Simulation summary

LuZrTcZn (P4mm) by r2SCAN+rVV10 → crystal density 9.47 g/cm3, E_hull (compound itself excluded from the hull) 37 meV atom⁻¹, cohesive energy E_c 5.08 eV atom⁻¹, Fermi-level density of states 0.68 per eV per atom
W2B7 (P-3m1) by r2SCAN meta-GGA → crystal density 9.66 g/cm3, E_hull (compound itself excluded from the hull) 12 meV atom⁻¹, cohesive energy E_c 6.85 eV atom⁻¹, Fermi-level density of states 0.06 per eV per atom
potassium molybdenum technetium telluride KMo2TcTe3 (Pm, #6) by r2SCAN+rVV10 → crystal density 6.50 g/cm3, cohesive energy E_c 4.38 eV atom⁻¹, Fermi-level density of states 0.395 per eV per atom
I2O5Sc2Sr3 (Cmmm, #65) by r2SCAN+rVV10 → crystal density 4.65 g/cm3, E_hull (compound itself excluded from the hull) 11 meV atom⁻¹, cohesive energy E_c 5.79 eV atom⁻¹
Cr2SnS4 (P2/m) by r2SCAN+rVV10 → crystal density 4.16 g/cm3, E_hull (compound itself excluded from the hull) 65 meV atom⁻¹, cohesive energy E_c 4.16 eV atom⁻¹, Fermi-level density of states 0.05 per eV per atom
Cs2BiSb (P212121) by r2SCAN+rVV10 → crystal density 5.17 g/cm3, E_hull (compound itself excluded from the hull) 2 meV atom⁻¹, cohesive energy E_c 2.30 eV atom⁻¹
Mo-Zn compound MoZn2 (Cmcm, #63) by r2SCAN meta-GGA → crystal density 8.62 g/cm3, E_hull (compound itself excluded from the hull) 199 meV atom⁻¹, cohesive energy E_c 2.71 eV atom⁻¹, Fermi-level density of states 0.30 per eV per atom
lanthanum nickel antimonide LaNi2Sb2 (P4/nmm, #129) by r2SCAN meta-GGA → crystal density 8.19 g/cm3, E_hull (compound itself excluded from the hull) -23 meV atom⁻¹, cohesive energy E_c 4.39 eV atom⁻¹, Fermi-level density of states 0.42 per eV per atom
Cs2SrHfO4 (C2221) by r2SCAN meta-GGA → crystal density 5.00 g/cm3, cohesive energy E_c 5.31 eV atom⁻¹
O5TeTlV (Pna2_1, #33) by r2SCAN meta-GGA → crystal density 6.18 g/cm3, E_hull (compound itself excluded from the hull) -11 meV atom⁻¹, cohesive energy E_c 4.63 eV atom⁻¹; vs expt.: density 6.103 g/cm³ (single crystal, calculated from X-ray cell, X-ray diffraction)
GdMn2H6 (F-43m) by r2SCAN meta-GGA → crystal density 6.04 g/cm3, E_hull (compound itself excluded from the hull) -30 meV atom⁻¹, cohesive energy E_c 3.08 eV atom⁻¹
Li-Al compound Li3Al (Pm-3m, #221) by r2SCAN meta-GGA → crystal density 1.14 g/cm3, E_hull (compound itself excluded from the hull) 97 meV atom⁻¹, cohesive energy E_c 2.11 eV atom⁻¹, Fermi-level density of states 0.33 per eV per atom
barium bismuth zirconium oxide Ba3Bi2ZrO9 (P3c1, #158) by r2SCAN meta-GGA → crystal density 7.37 g/cm3, E_hull (compound itself excluded from the hull) 17 meV atom⁻¹, cohesive energy E_c 5.31 eV atom⁻¹
Sr-Ni-Pd-Cu compound Sr4NiPdCu2 (Pm, #6) by r2SCAN meta-GGA → crystal density 4.28 g/cm3, E_hull (compound itself excluded from the hull) 19 meV atom⁻¹, cohesive energy E_c 3.16 eV atom⁻¹, Fermi-level density of states 0.68 per eV per atom
scandium hafnium zirconium nitride Sc2HfZrN4 (P4/mmm, #123) by r2SCAN meta-GGA → crystal density 7.47 g/cm3, E_hull (compound itself excluded from the hull) 4 meV atom⁻¹, cohesive energy E_c 7.02 eV atom⁻¹, Fermi-level density of states 0.21 per eV per atom
GeNa2O5Ti (Ima2, #46) by r2SCAN meta-GGA → crystal density 3.91 g/cm3, E_hull (compound itself excluded from the hull) 32 meV atom⁻¹, cohesive energy E_c 5.18 eV atom⁻¹; vs expt.: GeNa2O5Ti (P4/nmm): density 3.56 g/cm³ (single crystal, X-ray density, X-ray diffraction)